With B2GP-PLYP-D3(BJ)//ωB97X-D3(BJ), we obtain for gaseous SiH3OO⁺ (triplet, cation of: silylperoxyl radical) (remark: the singlet is spin-contaminated, so the true gap is probably about twice this; the ion is at best metastable) a S–T gap E_singlet − E_triplet (without ZPVE) of 0.44 eV. Calculations on gaseous Mo(O)H⁺ (triplet, cation of: hydridooxomolybdenum) with PBE0-D3(BJ)//ωB97X-D3(BJ) (remark: the singlet is spin-contaminated, so the true gap may differ much) yield a S–T gap E_singlet − E_triplet (without ZPVE) of 0.24 eV. Calculations on gaseous IrCp (name: (cyclopentadienyl)iridium) with B2GP-PLYP-D3(BJ)//ωB97X-D3(BJ) (remark: the singlet is spin-contaminated, so the true gap is probably about twice this) yield a S–T gap E_singlet − E_triplet (without ZPVE) of 0.31 eV. Calculations on gaseous Nb(NEt2)2⁻ (triplet, anion of: bis(diethylamido)niobium) with r2SCAN-D4//ωB97X-D3(BJ) (remark: the singlet is spin-contaminated, so the true gap is probably about twice this) yield a S–T gap E_singlet − E_triplet (without ZPVE) of 0.13 eV.